DFT results

Compound & Symmetry & Case & Theory & Remark & Result \\
\hline
amorphous InGaZnO_x (In/Ga/Zn molar ratio 1/1/2) & - & O vacancy (charge +1; the missing O was bonded to 3 In and 1 Zn; nearest metals Zn at 1.9 Å, In at 2.1 Å, In at 2.4 Å, In at 2.7 Å and Zn at 3.6 Å) & hybrid DFT (HSE06) & not checked against measurements; a learned potential made the glass; it may ionize in a larger cell & E(q) − [E(q+1) + E(q−1)]/2 (positive means charge state q is never stable) 0.46 eV \\
rhombohedral ZnInGaO$_4$ & R3m & substitutional Be on the In site, ordered model, q = -1, Be relaxed off-site & DFT-PBEsol & its small supercell probably lowers the symmetry & on-site spring constant k$_{min}$ of beryllium in the most compliant direction 5.3 eV/Å²; on-site force constant of Be along the intermediate principal axis 13.8 eV/Å²; largest eigenvalue of the on-site force-constant matrix of Be 13.9 eV/Å² \\
scission of surface-bound CCCHO into surface-bound HCO and C2 on Mo(110) & - & - & rev-vdW-DF2 & not checked against measurements & reaction energy relative to isolated adsorbed species, without coadsorbate interactions -0.46 eV \\
complex of one oxygen vacancy and 2 additional hydrogen atoms near the boundary between an amorphous Al$_2$O$_3$ film and bixbyite-phase In$_2$O$_3$(001) & - & 0.0 Å past interface 1 into the bixbyite In$_2$O$_3$ & DFT (r2SCAN) & one site in one model; shallow levels aren't counted; the passivant doesn't stay bonded at the defect; a nearby site is lower; a lower state of another sort isn't counted; its depth differs with its charge & net charge of the most stable defect state at E$_F$ − E$_V$ = 0 in bixbyite In$_2$O$_3$ 4 e; stable defect charge at E$_F$ − E$_{VBM}$ = E$_g$ in bixbyite In$_2$O$_3$ 2 e \\
β-Si$_3$N$_4$ & P6$_3$/m & pair made of the O interstitial and the O interstitial, charge state -1, total spin 1/2, approximate point group C1 & hybrid DFT (HSE06) & - & total spin population on the N atoms 0.88 electrons; total spin population on the O atoms 0.08 electrons; total spin population on the Si atoms 0.04 electrons \\
CHCOH(ads) on Ru(0001) & - & - & detailed balance with unit sticking on optB88-vdW//rev-vdW-DF2 & the same calculation in rev-vdW-DF2 missed its lab check on binding energies & base-10 logarithm of the desorption rate constant in s⁻¹ at 200 °C -18.6; base-10 logarithm of the desorption rate constant in s⁻¹ at 300 °C -12.3; base-10 logarithm of the desorption rate constant in s⁻¹ at 400 °C -7.8 \\
amorphous InGaZnO_x (In/Ga/Zn molar ratio 1/2/1) & - & Zn atom (bonded to 4 O at 1.94 to 1.98 Å), defect-free, melt-quenched sample 4 & DFT (r2SCAN) & such values missed their lab check; a learned potential made the glass & C_Q (e²qQ/h) of ⁶⁷Zn 10.4 MHz; quadrupolar asymmetry parameter η$_Q$ 0.80 \\
a free-standing (111) film of 6 cation layers cut from polar orthorhombic (Pca21) Hf0.5Zr0.5O2 & - & polar axis c, Hf and Zr in alternate planes, with 1 × (OH⁻ added on the positive face and H⁺ added on the negative face) per 45 Å² cell & one-shot HSE06 on r2SCAN+rVV10 orbitals and geometries & this method missed its lab check; sensitive to the arrangement of H; the k-mesh can miss a band edge & bulk-referenced ionization potential of the positively polarized surface 7.78 eV; ionization energy from the bulk VBM at the negative polar surface 7.14 eV \\
Si(111) slab with a single H atom adsorbed on every top-layer atom & - & band of the antisymmetric C-H stretch of CH3 bonded to Si (6 modes per cell) at the reacting site after the step Si-H* + SiMe3(NMe2) → Si-SiMe3* + HNMe2, 1.2 nm² surface cell & DFT-PBEsol & the product may have lower forms & intensity-weighted mean harmonic frequency 3030 1/cm \\
interstitial C near the interface of SiO$_2$ with the ±c faces of 4H-SiC & - & 6.1 Å into the 4H-SiC from interface 2, the C face, (000-1), of 4H-SiC against SiO2, bonded to 1 C + 2 Si at charge +2, bonded to 4 Si at charge -2 & hybrid DFT (HSE06) & one site in one model; this method missed its lab check & (+1/0) charge transition level above the VBM of 4H-SiC 1.52 eV; (+1/0) level below E$_C$ of 4H-SiC 1.61 eV; +1/0 trap level above the valence band edge of amorphous SiO$_2$ 3.97 eV; thermodynamic transition level (+1/0), energy below the conduction band minimum of amorphous SiO$_2$ 3.50 eV \\
V_O defect in the interface region of a-HfO$_2$ on a-InGaZnO$_4$ & - & 0.0 Å into the amorphous HfO2 from interface 1, total charge +1, reaction: H in the O vacancy → the vacancy + H on a nearby anion & hybrid DFT (HSE06) & one path at one site in one model; an end point may not be fully relaxed; may include a change elsewhere in the stack; the path dips below its start; not checked against measurements & reaction energy ΔE$_r$ (E$_{FS}$ − E$_{IS}$) -0.12 eV \\
bare α-Al2O3(0001) & - & reaction Al* + TaF5(g) → [1 Ta in Al's place, with 2 F adsorbed]* + AlF3(g) at a top Al atom (originally bonded to 3 O), 1.37 nm² cell & r2SCAN+rVV10 & not checked against measurements & ΔE$_{rxn}$ of the conversion -1.60 eV \\
reaction AlH(acac)* → Al(acac)* + H* on Cu(111) & - & acac: acetylacetonate & rev-vdW-DF2 & this method missed its lab check & forward barrier E$_a$,fwd, referenced to the adsorbed reactant 0.21 eV \\
clean (110) surface of tungsten & - & reaction Mo(MeCp)(CO)2(NO) → Mo(MeCp)(CO)(NO)* + CO* (Mo(MeCp)(CO)2(NO) = dicarbonyl(methylcyclopentadienyl)(nitrosyl)molybdenum), surface cell area 1.13 nm² & optB88-vdW//r2SCAN+rVV10 & r2SCAN+rVV10 missed its lab check on barriers & apparent activation energy relative to the separated reactants -5.57 eV \\
gaseous TiCl(NMe2)⁺ & - & doublet, cation of: chloro(dimethylamido)titanium & ωB97X-D3(BJ) & - & zero point energy (ZPE) 2.279 eV \\
W in place of one Ti atom 2.2 Å below the Ti(0001) surface & - & - & BEEF-vdW on rescaled rev-vdW-DF2 geometries & the same calculation in rev-vdW-DF2 missed its lab check on pure metals; magnetic, but relaxed without spin; reference state: magnetic, but relaxed without spin & segregation energy relative to the equivalent site 4.5 Å below the surface (negative if this site is favored) -0.06 eV \\
amorphous InGaZnO_x (In/Ga/Zn molar ratio 1/1/4) & - & O atom (bonded to 1 In and 3 Zn; 3.86 Å from the defect) at interstitial H (charge -1; as a hydroxyl; nearest metals Ga at 2.5 Å, In at 2.5 Å, In at 2.6 Å, In at 2.7 Å and Zn at 2.8 Å) & LAK on r2SCAN geometries & such values missed their lab check; a learned potential made the glass; it may ionize in a larger cell; metals trap two of the electrons, and in HSE06 such forms are almost never as stable as charge +1; includes a lasting rearrangement of the glass & oxygen-17 quadrupolar coupling C_Q 2.26 MHz \\
CoSi2 & Fm-3m & fluorite-type structure, in shear on (111) along [-1-12], other stresses relaxed & DFT (r2SCAN) & past the first instability in r2SCAN & shear component of the Cauchy stress at an imposed shear strain of 14% 6.38 GPa; shear component of the Cauchy stress at an imposed shear strain of 17.5% 7.56 GPa; shear component of the Cauchy stress at an imposed shear strain of 21% 9.52 GPa; shear component of the Cauchy stress at an imposed shear strain of 24.5% 11.8 GPa; shear component of the Cauchy stress at an imposed shear strain of 28% 14.2 GPa; shear component of the Cauchy stress at an imposed shear strain of 31.5% 17.3 GPa \\
3C-SiC (space group F-43m) doped with 1.8×10²¹ cm⁻³ Ga occupying 3.7% of the C sites & - & neutral dopants in a periodic supercell, undoped r2SCAN lattice parameters, without SOC & LAK on r2SCAN geometries & not checked against measurements; the valence band edge is ill-defined & calculated mean energy of the minority-spin Ga p level in the gap (above the valence band edge) 1.20 eV; calculated bottom of the minority-spin Ga p level in the gap (above the valence band edge) 0.31 eV; calculated top of the minority-spin Ga p level in the gap (above the valence band edge) 1.81 eV; filling of the minority-spin Ga p level in the gap 68 %; share on Ga of the minority-spin Ga p level in the gap 31 % \\
Pca2_1 Hf$_{0.5}$Zr$_{0.5}$O$_2$:Si with 6.25% Si on the cation sublattice and 3.12% uncompensated O vacancies on the O sublattice & - & stress-free, Hf$_{15}$Zr$_{15}$Si$_2$O$_{62}$ SQS supercell, one configuration & DFT (LDA) & not checked against measurements & ⟨ε^S⟩, static relative permittivity 26.5; mean high-frequency relative permittivity 5.62; static relative permittivity ε$_r$ along the long axis a at constant strain 19.5; static dielectric constant along b at fixed strain 28.3; κ along the polar axis c (static, fixed strain) 31.7 \\
monoclinic ZrO$_2$ & - & substitutional C on the Zr site, q = 0, C displaced into an interstitial–vacancy-like geometry, isotropic average & r2SCAN + T-matrix and Boltzmann transport & this method missed its lab check; the host's anharmonic force constants fit less well than usual & lattice thermal conductivity (LTC) with 1 × 10^17 defects/cm^3 at room temperature 10.8 W/(m K); lattice thermal conductivity (LTC) with 1 × 10^18 defects/cm^3 at room temperature 10.7 W/(m K); κ$_L$ at room temperature with 1 × 10¹⁹ defects/cm³ 10.4 W/(m K); κ$_L$ at room temperature with 1 × 10²⁰ defects/cm³ 8.11 W/(m K); phonon heat conductivity for 1 × 10²¹ defects per cubic centimeter at room temperature 4.01 W/(m K) \\
Ti substitution for Si at the (101) TB of C54 TiSi$_2$ & - & substituting for Si 2.0 Å from the boundary plane, one antisite atom per 0.80 nm², with a the shortest axis and c the longest & DFT (r2SCAN) & not checked against measurements & impurity segregation energy with respect to a substitutional lattice site in bulk TiSi$_2$ (negative if bound) -0.50 eV \\
amorphous In-Ga-Zn oxide (In:Ga:Zn = 5:1:3) & - & O atom (of a hydroxyl; neighbours Zn at 2.01 Å (which has 4 O), In at 2.17 Å (5 O), In at 2.30 Å (6 O); H at 1.002 Å; 1.0 Å from the defect) at interstitial H (charge +1; as a hydroxyl; nearest metals Zn at 2.2 Å, Ga at 2.5 Å, In at 2.7 Å, In at 2.7 Å and In at 2.7 Å) & DFT (r2SCAN) & not checked against measurements; a learned potential made the glass; the structure isn't a minimum in HSE06; without the cell's charged background, about 0.2 eV higher per unit of positive charge; with the core hole its sign may differ & O 1s binding energy shift without final-state effects, relative to the O average in the defect-free film 0.83 eV; initial-state O 1s core-level shift (CLS) from the same atom's binding energy in the pristine structure 1.59 eV \\
oxygen atom transfer between OsO$_4$ and CO to give OsO$_3$ and CO$_2$ in the gas phase & - & - & PW6B95-D3(BJ)//ωB97X-D3(BJ) & the same calculation in ωB97M-V missed its lab check on activation energies; spin-contaminated & H(TS) − H(separated reactants) at 298 K on the singlet (S = 0) surface 149.2 kJ mol⁻¹ \\
isolated neutral Mn–Cs atom pair & - & state: lowest found, energy reference: free atoms & scalar-relativistic MP2 & not checked against measurements; less sure, as one determinant describes the pair poorly; far from CCSD(T), as second order isn't enough & energy relative to the separated atoms at R = 1.6 Å 13.55 eV \\
t-HfO$_2$ (space group P42/nmc) co-doped with 3.12% Gd and 3.12% Sc on cation sites plus 1.56% compensating V_O per O site & - & stress-free, Hf$_{30}$GdScO$_{63}$ SQS supercell, one configuration & r2SCAN+rVV10 & the tetragonal cell is distorted, and is tetragonal only on average & ECN of O 3.4; mean bond distance of O to its bonded neighbours 2.138 Å \\
Al(CH$_3$)$_2$Cl + N$_2$H$_4$ → Al(NH$_2$NH)(CH$_3$)Cl + CH$_4$ (gas-phase protonolysis) & - & - & transition-state theory with Eckart tunneling on PW6B95-D3(BJ)//ωB97X-D3(BJ) & the same calculation in ωB97M-V missed its lab check on rates & log₁₀ of the second-order rate constant (cm³ molecule⁻¹ s⁻¹) in the infinite-pressure limit at 100 °C -16.9; log₁₀ of the second-order rate constant (cm³ molecule⁻¹ s⁻¹) in the infinite-pressure limit at 200 °C -16.5; log₁₀ of the second-order rate constant (cm³ molecule⁻¹ s⁻¹) in the infinite-pressure limit at 300 °C -16.1; log₁₀ of the second-order rate constant (cm³ molecule⁻¹ s⁻¹) in the infinite-pressure limit at 400 °C -15.8 \\
wurtzite CoO(0001) with 5.7 bridging OH per nm² (a model of cobalt's native oxide) versus amorphous Si3N4 with 4.3 NH2 and 4.3 NH per nm² & - & initial uptake of MoF6 with no inhibitor, precursor partial pressure 10 Pa & transition-state theory on rev-vdW-DF2//r2SCAN+rVV10 (no better than guessing on published processes) & this method missed its lab check on sticking probabilities; first steps on ideal surfaces, not a film's selectivity; one patch of a glass that a learned potential made; the slab has a lower form; this approach missed its lab check on selectivity; this method nearly closes the oxide's gap; uptake on oxidised Co may be too high & log10(rate on oxidised Co / rate on Si$_3$N$_4$) at 250 °C 2.2; log10(rate on oxidised Co / rate on Si$_3$N$_4$) at 400 °C 2.9; log10(rate on oxidised Co / rate on Si$_3$N$_4$) at 550 °C 2.8 \\
beta-Ga2O3 & C2/m & N on O's site, on the 4i site with 3 Ga neighbours at a mean 1.87 Å & DD-RSH-CAM & - & N–O nearest-neighbour bond length for charge +1 1.51 Å; off-center displacement of N (charge state +1) 0.60 Å; N–Ga nearest-neighbour bond length for charge 0 1.89 Å; off-center displacement of N (charge state 0) 0.03 Å; N–Ga nearest-neighbour bond length for charge -1 1.81 Å; off-center displacement of N (charge state -1) 0.06 Å \\
gas-phase dissociative electron attachment e⁻ + TeCl(NEtMe) → TeCl + NEtMe⁻ & - & - & CCSD(T)//ωB97X-D3(BJ) & not checked against measurements & thermochemical threshold E$_{th}$(0 K) 1.40 eV \\
gas-phase negative ion formation via e⁻ + ZrCl$_2$(NH$_2$)$_2$ → ZrCl(NH$_2$)$_2$ + Cl⁻ & - & - & r2SCAN-D4//ωB97X-D3(BJ) & not checked against measurements & thermochemical threshold E$_{th}$(0 K) 1.52 eV \\
MgCp2 adsorbed on Si0.5Ge0.5(100)-(2×1), with one Cl on each dimer atom & - & coverage 0.82 per nm², intact & RPBE-D3//r2SCAN+rVV10 & not checked against measurements; one random arrangement of the alloy; at best metastable, as a reacted form is lower in r2SCAN+rVV10 & binding energy to the surface (negative if bound) -0.42 eV \\